Simulation summary

Crystal	Symmetry	Case	Theory	Remark	Result
SiCl3(ads) → SiCl2(ads) + Cl(ads) on Ni-terminated δ-Ni2Si(100) (axes b < a < c), Si-precovered at 13.4 nm⁻²	-	slab area 1.05 × 10⁻¹⁴ cm² per cell	harmonic transition-state theory on optB88-vdW//rev-vdW-DF2	the same calculation in rev-vdW-DF2 missed its lab check on clean surfaces' barriers; the surface itself rearranges; the barrier may be too high, as the path starts above the reactants' lowest state; the saddle has no imaginary mode on a rigid slab	200 °C forward rate constant, log10(k/s⁻¹) 5.6; 300 °C forward rate constant, log10(k/s⁻¹) 6.8; 400 °C forward rate constant, log10(k/s⁻¹) 7.6
indium gallium zinc oxide (ZnInGaO4)	R3m	vanadium replacing zinc, ordered model, q = +3, n_def = 1×10²⁰ cm⁻³, without phonon-carrier scattering	PBEsol (partly with r2SCAN force constants) + T-matrix and Boltzmann transport	the same calculation in r2SCAN missed its lab check on dopants that give free carriers; the defect's scattering is probably a little low; the real, disordered material conducts heat much less well	average phonon-defect scattering rate at 0.5 THz 0.059 ns⁻¹; average phonon-defect scattering rate at 1 THz 1.4 ns⁻¹
elementary step Al(CH2CHCH2)I* + * → Al(CH2CHCH2)* + I* on NiAl(100) with Al termination	-	-	optB88-vdW//rev-vdW-DF2	the same calculation in rev-vdW-DF2 missed its lab check	ETS − EIS, with the adsorbed reactant as initial state 0.06 eV
uncovered GaN(10-10)	-	band of the antisymmetric C-H stretch of CH3 bonded to N (the 2nd highest in wavenumber of 3 such; 12 modes per cell) at the reacting site after the step Hf(NMe2)4 → Hf(NMe2)3* + NMe2*, computational cell 1.0 nm² in area	GGA-PBEsol	the product may have lower forms	harmonic freq. (intensity-weighted avg.) 2934 cm⁻¹
beta-gallium oxide	C2/m	Au_Ga defect, 6-fold O-coordinated Ga site, mean distance 2.00 Å, total magnetic moment 1 μB for q = +1 and 0 μB for q = 0	HISS	such values missed their lab check	Franck–Condon energy EFC in final charge state +1, from the ground-state geometry of initial charge state 0 1.21 eV; S (q = +1, from the q = 0 geometry) 26; effective phonon energy ħΩ in charge state +1, along the +1/0 configuration coordinate 40 meV; Franck–Condon energy EFC in final charge state 0, from the ground-state geometry of initial charge state +1 1.36 eV; S (q = 0, from the q = +1 geometry) 34; effective phonon energy ħΩ in charge state 0, along the +1/0 configuration coordinate 36 meV
clean (110) surface of molybdenum	-	band of the symmetric Mo-C stretch of CH bonded to two C and two Mo (mixed with the Mo-C stretch of CH bonded to two C and Mo; skeletal bend at CH bonded to two C and two Mo; one mode per cell) at the reacting site before the step C5H5* → C5H4* + H* (earlier: Cp is adsorbed alone), computational cell 1.1 nm² in area	rev-vdW-DF2	such values missed their lab check in r2SCAN+rVV10	harmonic frequency ω 350 cm⁻¹
amorphous mixed oxide of indium, gallium and zinc in the atomic proportions 2:3:1	-	Ga atom (bonded to 4 O; 3.49 Å from the defect) at interstitial H (charge -1; as a hydroxyl; nearest metals Ga at 2.3 Å, Zn at 2.5 Å, In at 2.6 Å, Ga at 3.1 Å and In at 3.1 Å)	r²SCAN	not checked against measurements; a learned potential made the glass; metals trap two of the electrons, and in HSE06 such forms are almost never as stable as charge +1; includes a lasting rearrangement of the glass; without the cell's charged background, about 0.2 eV higher per unit of positive charge; with the core hole its sign may differ	Ga 1s BE shift (initial state only) vs. mean Ga BE of the defect-free film -0.05 eV; Ga 1s binding energy shift without final-state effects, relative to the same atom in the absence of the defect -0.42 eV
amorphous In-Ga-Zn oxide (In:Ga:Zn = 1:4:1)	-	O atom (bonded to 1 In and 2 Ga; 2.96 Å from the defect) at an O vacancy holding two H (charge +2; as one H on metal and a hydroxyl; the missing O was bonded to 1 In, 1 Ga and 1 Zn; nearest metals Ga at 2.0 Å, In at 2.2 Å, Zn at 2.2 Å, Ga at 3.2 Å and Ga at 3.8 Å)	HSE06 on r2SCAN geometries	such values missed their lab check; a learned potential made the glass	oxygen-17 quadrupolar coupling C_Q 5.33 MHz
zincblende GeSi	F-43m	Co_Si defect, modeled as ordered, uncharged defects at 1E20/cm³, 1 unpaired e⁻ each	r2SCAN + T-matrix and Boltzmann transport	this method missed its lab check; leaves out scattering by the defect's spin or reorientation; rough, as its electronic state depends on the k-points; the real, disordered material conducts heat much less well	⟨τph-def⁻¹⟩ at 0.5 THz (IFC perturbation only) 0.19 ns⁻¹; ⟨τph-def⁻¹⟩ at 1 THz (IFC perturbation only) 4.7 ns⁻¹; ⟨τph-def⁻¹⟩ at 1.5 THz (IFC perturbation only) 78 ns⁻¹; ⟨τph-def⁻¹⟩ at 2 THz (IFC perturbation only) 220 ns⁻¹; ⟨τph-def⁻¹⟩ at 3 THz (IFC perturbation only) 81 ns⁻¹; ⟨τph-def⁻¹⟩ at 4 THz (IFC perturbation only) 76 ns⁻¹
the reaction SiH2F2* → SiH2F* + F* on Si/Ti-terminated Ti5Si3(0001)	-	-	optB88-vdW//rev-vdW-DF2	the same calculation in rev-vdW-DF2 missed its lab check; the program warned about an electronic state; the barrier may be too low, as DFT didn't follow the whole path	ETS − EIS, with the adsorbed reactant as initial state 0.29 eV; transition-state energy referenced to the vapor-phase reactant -1.98 eV
amorphous mixed oxide of indium, gallium and zinc in the atomic proportions 1:3:2	-	O atom (bonded to 2 Ga and 1 Zn; to 1 In, 2 Ga and 1 Zn without the defect; 3.48 Å from the defect) at an O vacancy (charge 0; the missing O was bonded to 2 In, 1 Ga and 1 Zn; nearest metals In at 1.8 Å, Zn at 1.9 Å, In at 2.3 Å, Zn at 3.2 Å and Ga at 3.2 Å)	r²SCAN	such values missed their lab check; a learned potential made the glass; includes a lasting rearrangement of the glass	oxygen-17 quadrupolar coupling C_Q 4.03 MHz; electric field gradient asymmetry parameter 0.64
rock salt AlN with In on 12.5% of the cation sites and Gd on 12.5% of the cation sites	-	stress-free, one quasi-random Al36In6Gd6N48 cell	HSE06 on r2SCAN+rVV10 geometries	the same calculation in r2SCAN+rVV10 missed its lab check	energy difference from the wurtzite phase, E − E_wurtzite 456.5 meV per formula unit
bare Pt(111)	-	ordered monolayer of the carboxylic acid C5H10O2 (R-COOH → RCOO* + ½ H2, R = butyl)	rev-vdW-DF2	not checked against measurements; a small difference, which magnifies errors	energy change per molecule added on taking the packing density from 3.75 to 4.28 per nm² (negative if energy is released) -1.2 eV; energy change per molecule added on taking the packing density from 4.28 to 5.00 per nm² (negative if energy is released) 0.2 eV
Zn and Hf co-doped wurtzite GaN (16.7% and 16.7% of cation sites, respectively)	-	(0001) film, biaxial strain ε = -2%, one Ga32Zn8Hf8N48 quasirandom cell, lowest-lying unconstrained +P to −P path found, 48 f.u.	r2SCAN+rVV10	-	saddle-point volume per cation site 23.92 Å³; transition-state c/a ratio 1.696; calculated band gap (at the transition state) 1.77 eV
monoclinic zirconia	-	C_O-Sc_Zr complex, charge +1, spin 1, on the O site with 3 Zr at a mean 2.09 Å, about C1 symmetry, nucleus: Zr with 6 O at 2.04 to 2.33 Å and 1 C at 2.46 Å, 2.46 Å from the atom with the most spin	DD-PBE0 on HSE06 geometries	the sign means little, as η is near 1	⁹¹Zr quadrupole coupling constant CQ -38.2 MHz
gaseous ZrF3	-	name: zirconium trifluoride	G0W0@ωB97X-D3(BJ)//ωB97X-D3(BJ)	not checked against measurements	negative of the energy of occupied level 1 relative to vacuum, counted from the highest, degenerate levels grouped 8.0 eV; negative of the energy of occupied level 2 relative to vacuum, counted from the highest, degenerate levels grouped 14.9 eV; negative of the energy of occupied level 3 relative to vacuum, counted from the highest, degenerate levels grouped 15.4 eV; negative of the energy of occupied level 4 relative to vacuum, counted from the highest, degenerate levels grouped 16.0 eV; negative of the energy of occupied level 5 relative to vacuum, counted from the highest, degenerate levels grouped 34.7 eV; negative of the energy of occupied level 6 relative to vacuum, counted from the highest, degenerate levels grouped 36.2 eV
V_O near the Al2O3/GaAs(001) interface (Ga-terminated GaAs)	-	5.9 Å into the amorphous Al2O3 from interface 2, the lower cation-terminated (001) face of GaAs against Al2O3, at a site bonded to 3 Al	r²SCAN	one site in one model; one charge is only metastable; includes a wider rearrangement of the stack; a lower structure may be missing; the same calculation in HSE06 missed its lab check	(+2/+1) charge transition level above the VBM of GaAs 1.99 eV
bare monoclinic HfO2(-111)	-	surface Hf atom (bonded to 6 O and H, and to C of the adsorbate; 1.5 Å below the adsorbate-free surface's top heavy atom) beside intact adsorbed ZrCp(NMe2)3, coverage 0.76 per nm²	PBEsol ΔSCF on r2SCAN+rVV10 geometries	its lab check passed, but had no case like this; its calibration, in a metal, may not carry over; less sure for a transition metal in a compound	Hf 4f7/2 BE (vs. E_vac of the adsorbate-free surface, one-point calibration to experiment) 21.23 eV
bixbyite In2O3	Ia-3	Os on In's site, charge +2, spin 3/2, on the In site with 6 O at a mean 2.18 Å, about S6 symmetry, nucleus: O with 4 In at 2.11 to 2.25 Å, 4.01 Å from the atom with the most spin, mean of 6 alike	DD-PBE0 on HSE06 geometries	-	isotropic hyperfine interaction with the oxygen-17 nucleus -0.63 MHz; anisotropic ¹⁷O hyperfine coupling constant b (A∥ = a + 2b) -0.25 MHz; e²qQ/h for ¹⁷O 1.74 MHz; net spin within the atom's Voronoi cell 0.002 electrons
zinc oxide (ZnO)	-	Si_Zn-Sn_Zn complex, charge +2, Cs symmetry, local vibrational mode: the 6th highest of 6, mostly of atoms other than the defect's Si, in a phonon gap	r²SCAN	-	kinetic energy fraction of the mode localized on a Sn atom near the defect 0.02
initially bare Si(111), with adatoms and rest atoms (2×2), after adsorbing 2.6 F per nm²	-	reaction 1/2 F2(g) → F(surface), 1.53 nm² cell	rev-vdW-DF2//r2SCAN+rVV10	r2SCAN+rVV10 missed its lab check on metals; a rebuilt layer, which a real surface needn't reach	integral reaction energy at this coverage, averaged from zero coverage -4.63 eV; mean energy of reaction for raising the coverage from 1.3 per nm² to this value -4.73 eV
ScAl	Pm-3m	free-standing 0.45 nm diameter [110] nanowire, 4 atoms per repeat, as Al2Sc2	r²SCAN	magnetic here, unlike the bulk, perhaps spuriously	average bond length change upon relaxation from the ideal cut -4.2 %; maximum internuclear distance across the wire 2.7 Å
α-Al2O3	R-3c	Ni on Al's site, charge -2, spin 1/2, about C1 symmetry, nucleus: O with 3 Al at 1.79 to 1.88 Å and 1 Ni at 1.97 Å, 1.97 Å from the atom with the most spin	PBEsol on HSE06 geometries	-	isotropic hyperfine interaction with the oxygen-17 nucleus -20.3 MHz; anisotropic ¹⁷O hyperfine coupling constant b (A∥ = a + 2b) -6.08 MHz; e²qQ/h for ¹⁷O 1.65 MHz; net spin within the atom's Voronoi cell 0.030 electrons
bulk solid NiCl2	R-3m	etch reaction NiCl2(s) + 2 CH3COOH(g) → Ni(CH3COO)2(g) + 2 HCl(g)	HSE06-D3(BJ)//r2SCAN+rVV10	only r2SCAN+rVV10 has a lab check's verdict; a structure isn't fully relaxed; another spin state is close in energy	ΔE_overall per atom removed 2.97 eV
gas-phase ion-pair formation e⁻ + GaCl2(hfac) → GaCl(hfac)⁺ + Cl⁻ + e⁻	-	hfac: hexafluoroacetylacetonato	PBE0-D3(BJ)//ωB97X-D3(BJ)	not checked against measurements	thermodynamic threshold (T = 0 K) 8.10 eV
reactant complex of the gas-phase abstraction MoH2(EtCp)2 + OH → MoH2(cyclo[C(CH2CH2)CHCHCHCH])(EtCp) + H2O	-	2S+1 = 2	ωB97X-D3(BJ)	-	C–H distance (bond broken in the reaction) 1.10 Å; Mayer bond order of the reaction's scissile C–H bond 0.97; oxygen–hydrogen distance for the bond that the reaction forms 2.76 Å; Mayer bond order of the new O–H bond made by the reaction 0.00
Si-doped GaSb (F-43m, 6.25% of Sb sites substituted, 1.1×10²¹ cm⁻³)	-	ordered doping with neutral centers, lattice parameters constrained to undoped r2SCAN+rVV10 values, excluding spin-orbit coupling	r²SCAN	the same calculation in HSE06 missed its lab check	optical bandgap increase with EF lowered rigidly in the undoped host bands to give the same hole count 0.711 eV; optical effective mass of the undoped host at the same hole concentration in the rigid-band approximation 0.348 m_0; unscreened plasma energy Ep for an equal density of holes in the frozen band structure of the undoped crystal 2.09 eV
subsurface H interstitial at the Si-terminated TaSi2(10-12) surface	-	hydrogen overlayer of 9.8 atoms/nm² (10 per cell), most loosely bound atom at its most stable interstitial site within a depth of 2.15 Å, others left adsorbed	BEEF-vdW on rescaled rev-vdW-DF2 geometries	the same calculation in rev-vdW-DF2 missed its lab check on pure metals; metastable, as a structure with another adatom moved lies lower; reference state: metastable, as a structure with another adatom moved lies lower	energy difference ΔE with respect to H at the surface adsorption site 1.01 eV
the gas-phase ion-pair formation e⁻ + SnMe3(GeH3) → SnMe2(GeH3)⁺ + CH3⁻ + e⁻	-	-	CCSD(T)//ωB97X-D3(BJ)	not checked against measurements	thermodynamic threshold (T = 0 K) 9.34 eV
Sb on S's site in free-standing monolayer 1T-ZrS2	-	-	rev-vdW-DF2	not checked against measurements	neutral formation energy referenced to solid Sb and α-S 3.15 eV
amorphous mixed oxide of indium, gallium and zinc in the atomic proportions 2:1:3	-	O atom (bonded to 3 In and 1 Zn at 1.94 to 2.29 Å), defect-free, melt-quenched sample 6	LAK on r2SCAN geometries	such values missed their lab check; a learned potential made the glass	oxygen-17 quadrupolar coupling C_Q 3.23 MHz
Cl-doped InAs (F-43m, 6.25% of As sites substituted, 1.1×10²¹ cm⁻³)	-	periodic array of neutral dopants, at the undoped r2SCAN+rVV10 lattice, site symmetry mm2, no spin-orbit coupling	HSE06 on r2SCAN geometries	not checked against measurements; the host is distorted throughout the cell	calculated gap between occupied and unoccupied bands of the doped supercell at the sampled k-points 0.841 eV